Compound & Space group & System & Functional & Remark & Surface energy [J m⁻²] \\
\hline
Al$_{2}$As$_{3}$GaInSb(010) slab & Cm & 6.2 Å thick layer & PET-OMAD-S (machine-learned potential) & - & 0.63 \\
CoFePt$_{2}$(110) slab & Pmmm & 6.5 Å thick layer & MACE-MPA-0 (machine-learned potential) & - & 1.74 \\
CGeSiSn(11-20) slab & P3m1 & 5.6 Å thick layer & SevenNet-0 (machine-learned potential) & - & 0.67 \\
SiTiY(100) slab & P4/nmm & 6.1 Å thick layer & BLYP & doubtful: it includes the strain energy of another functional's geometry & 1.38 \\
Al5GaSb6 & Cm & (010) surface, 6.6 Å film & r²SCAN & doubtful: it includes the strain energy of another functional's geometry & 0.69 \\
AgAlSSe & Cc & (010) surface, 12.5 Å film & PBE & - & 0.34 \\
GeO$_{4}$Si(010) slab & Cmmm & 6.1 Å thick layer & PBE & doubtful: it includes the strain energy of another functional's geometry & 0.74 \\
Si2CGe & P3m1 & (11-20) surface, 5.1 Å film & LDA & doubtful: it includes the strain energy of another functional's geometry & 0.84 \\